Computed values

formula & symmetry & case & functional & remark & net magnetization [Bohr magnetons per atom] \\
\hline
VC & P-6m2 & -1% biaxial strain in the (0001) plane & r²SCAN & - & 0.40 \\
BiFeS3 & R3m, rhombohedral & at 4 GPa & GGA-PBEsol & doubtful & 0.34 \\
Cr4AlSnC2 & P-6m2, hexagonal & - & PBE+D2 & - & 0.13 \\
ZnMnO2 & C2/m, monoclinic & - & GGA-PBE & - & 0.00 \\